Calculated properties

Crystal	Space group	Case	Functional	Remark	Result
amorphous oxide of In and Ga in the atomic ratio 1:5	-	Ga atom (bonded to 4 O at 1.81 to 1.89 Å), defect-free, quenched sample 7	LAK on r²SCAN geometries	such values missed their lab check; a learned potential made the glass	nuclear quadrupole coupling constant C_Q of ⁷¹Ga 33.4 MHz
near-interface C_O plus H in an a-SiO₂/a-InGaZnO₄ stack	-	2.2 Å into the amorphous InGaZnO4 from interface 2	HSE06	one site in one model; a metastable level; the glass itself may hold the carrier; this method missed its lab check	trap energy E_T − E_V for the 0/-1 transition, with respect to the a-InGaZnO₄ valence band 2.24 eV
Al₇BN₈	Cm, monoclinic	Ag_B center, an ordered alloy	r²SCAN with HSE06 band edges	-	most positive stable charge 1 e; lowest stable defect charge state -2 e
the reaction HCHO* → CH2* + O* on Ru(0001) precovered with 1.9 (Cp) per nm²	-	1.59 nm² cell	r²SCAN+rVV10//rev-vdW-DF2	not checked against measurements	reaction energy relative to isolated adsorbed species, without coadsorbate interactions -1.06 eV
polar orthorhombic (Pca21) Hf0.5Zr0.5O2 with Al on 6.25% of the cation sites and Ta on 6.25% of the cation sites	-	clamped to the polar phase's (001) plane at 0% biaxial strain, in its own lowest orientation, one quasi-random Hf14Zr14Al2Ta2O64 cell	LDA	not checked against measurements	calculated band gap (counting any defect levels) 3.71 eV
a shorted capacitor of tetragonal (P4mm) PbTiO3 (001) between Ir(001) electrodes	-	16 cation planes thick, ending in TiO2 below and PbO above, fcc Ir strained to fit the film, abrupt single-domain model, polarized toward the top interface	LDA on r²SCAN+rVV10 geometries	the same calculation in HSE06 missed its lab check	conduction-band offset from the electrode Fermi level (P away from the interface) 0.48 eV; electron barrier Φ_e at the interface with positive bound polarization charge 0.72 eV; hole barrier height for polarization directed away from the interface 1.18 eV; hole Schottky barrier height with polarization pointing toward the interface 0.94 eV
decomposition of surface-bound CH₂C(O)CHC(CH₂)O to surface-bound CH₂C(O)CHC(CH)O and hydrogen adatom on Ir(100)	-	-	optB88-vdW//rev-vdW-DF2	the same calculation in rev-vdW-DF2 missed its lab check	E_a from the adsorbed reactant 0.70 eV
Ge(100)-(2×1), with one Cl on each dimer atom, after replacing 4.7 Cl per nm² by F	-	removal of one surface atom as GeF2(g), 1.28 nm² cell	RPBE//r²SCAN+rVV10	not checked against measurements; an upper bound	ΔE_rem (minimum over sites found, any ligands supplied by the surface) 1.26 eV